Computed values

With HSE06, we obtain for WTi₂O₆(101̄0) surface in P3̄1m (17.2 Å thick film) (remark: doubtful: it includes the strain energy of another functional's geometry) a specific surface energy of 1.14 J m-2.
Calculations on neutral V_N (site 1 of 4) in Hf₅ZrN₄O₆ in Cm (vs. pure elements, 32 atoms/cell) with AM05 (remark: doubtful: it includes the strain energy of another functional's geometry) yield an E_f of 4.99 eV.
Calculations on N substituting for O in Ba2FeNbO6 in Fm-3m (1 in 24) with r2SCAN (remark: not the ground state) yield a lattice parameter a of 8.112 Å, an average bond length at the dopant site (2 nearest neighbors) of 1.889 Å and a volumetric strain based on volume per atom of -0.165 %.
With r²SCAN+SOC, we obtain for the (101) surface of MoSi2-type Au2Al in I4/mmm (9.3 Å film) a specific surface energy of 1.25 J m-2.